First-principles data

| Crystal | Symmetry | Functional | Remark | Formation energy per atom [eV/atom] |
|---|---|---|---|---|
| In2Se5 | I4/m, no. 87 | rSCAN | doubtful: it includes the strain energy of another functional's geometry | -0.4 |
| In2Ga3Sb5 | I-4m2, no. 119 | AM05 | - | -0.1 |
| Ru3Sb2 | P-3m1, no. 164 | RPA@r²SCAN | - | 0.2 |
| ScRhPtAu | Pmmm, no. 47 | DFT (LDA) | doubtful: it includes the strain energy of another functional's geometry | -0.8 |
| HfPt2O6 | P-31m, no. 162 | DFT (PBEsol) | - | -1.5 |
| W2Mo4CoRu3 | Amm2, no. 38 | SevenNet-l3i5 (machine-learned potential) | - | 0.0 |
| Zr2VW | R-3m, no. 166 | DFT (PBEsol) | - | 0.2 |
| InHAt2 | P63/mmc, no. 194 | rVV10 | - | 0.0 |
| YCuTeS | Cm, no. 8 | hybrid DFT (HSE06) | - | -1.3 |
| ZrNbZn6 | P4/mmm, no. 123 | hybrid DFT (HSE06) | - | -0.2 |
| C4Nb7Mo | P3m1, no. 156 | DFT (PBEsol) | - | -0.5 |
| Pb2Zn3S2Se3 | R3m, no. 160 | rev-vdW-DF2 | doubtful: it includes the strain energy of another functional's geometry | -0.5 |
| In4Ga3P3As4 | R3m | DFT (PBEsol) | - | -0.2 |
| SnGeSi2O8 | P2/m | DFT (LDA) | doubtful: it includes the strain energy of another functional's geometry | -2.4 |
| Ba3La4O9 | R-3 | AM05 | doubtful: it includes the strain energy of another functional's geometry | -3.1 |
| Ir4Bi3SbP4 | P1, no. 1 | DFT (PBEsol) | - | -0.5 |
| RbLiSe | P4/nmm, no. 129 | rSCAN | - | -1.4 |
| In6PAs5 | C222, no. 21 | r²SCAN+D3(BJ)-ATM | - | -0.4 |
| TiPd2Cu | I4/mmm | rev-vdW-DF2 | - | -0.5 |
| Mo4AuC2As | P-6m2, no. 187 | SCAN | - | 0.0 |
| InAl2P2N | Imm2 | DFT (PBEsol) | - | -0.5 |
| Zn2PS4 | I-42m, no. 121 | DFT (LDA) | doubtful: it includes the strain energy of another functional's geometry | -0.4 |
| CuSbF6 | R-3 | DFT (PBEsol) | - | -2.0 |
| AgZnGaS3 | Cm, no. 8 | DFT (PBEsol) | - | -0.6 |
| Cu2CoCrO4 | C2/m, no. 12 | DFT (PBEsol) | - | -1.2 |
| Ag2SrGeCl6 | R3, no. 146 | DFT (r2SCAN) | - | -1.3 |
| LaScGa2 | Fm-3m, no. 225 | DFT (PBEsol) | - | -0.6 |
| KBr3 | P-1, no. 2 | MS-PBEl | doubtful: it includes the strain energy of another functional's geometry | -1.0 |
| Mo4GeC2Sb | P-6m2 | hybrid DFT (HSE06) | doubtful: it includes the strain energy of another functional's geometry | 0.0 |
| YRhPdIn | F-43m, no. 216 | LAK | doubtful: it includes the strain energy of another functional's geometry | -0.7 |
| Bi3SbSe2Te4 | R3m | DFT (LDA) | doubtful: it includes the strain energy of another functional's geometry | -0.2 |
| YMn2Ge2 | I4/mmm, no. 139 | DFT (r2SCAN) | - | -0.6 |